DFT results

formula & system & theory & remark & core-level C 1s binding energy (from the vacuum level of the adsorbate-free surface, calibrated to one measured line) [eV] \\
\hline
α-cristobalite SiO2(101) with 4.9 single silanols per nm² & C atom (in C6H18N3O3Zr; bonded to 2 H, N and O) of the adsorbed product of the step O-Zr(NMe2)3* + O3 → O-Zr(NMe2)2(NMeCH2-OOOH)* (earlier: Zr(NMe2)4 binds at O-H and loses NMe2 as HNMe2), coverage 0.61 per nm² & PBEsol ΔSCF on r²SCAN+rVV10 geometries & its lab check passed, but had no case like this; the product may have lower forms & 292.52 \\